Simulation summary

TiNi4P2 (P42/mnm) by r2SCAN → length of lattice vector a 6.776 Å, c lattice constant 3.513 Å, crystal density 7.096 g/cc, avg. NN distance r_NN 2.253 Å, minimum distance between any two atoms 2.184 Å